DFT results

Crystal	Symmetry	System	Functional	Result
TbMoO₄F	No. 14	-	r2SCAN meta-GGA	strongest infrared line 733 cm-1; strongest infrared line's intensity 1240 km/mol; total infrared intensity 5048 km/mol; highest polar longitudinal frequency 995 cm-1
Chevrel-phase TmMo₆S₈	-	XPS Mo 3d5/2 signal	HSE06 hybrid DFT	binding energy from the Fermi level 226.21 eV
K₂LiAlH₆	No. 166	holes in the valence band	r2SCAN with spin–orbit coupling	Seebeck coefficient at 900 K (doping 1e+18 per cm³) 722 μV/K; Seebeck coefficient at 900 K (doping 1e+19 per cm³) 524 μV/K; Seebeck coefficient at 900 K (doping 1e+20 per cm³) 328 μV/K; Seebeck coefficient at 900 K (doping 1e+21 per cm³) 144 μV/K
SnGe₂F₈	No. 12	holes in the valence band	HSE06 with spin–orbit coupling	Seebeck coefficient at 300 K (doping 1e+18 per cm³) 718 μV/K; Seebeck coefficient at 300 K (doping 1e+19 per cm³) 520 μV/K; Seebeck coefficient at 300 K (doping 1e+20 per cm³) 323 μV/K; Seebeck coefficient at 300 K (doping 1e+21 per cm³) 136 μV/K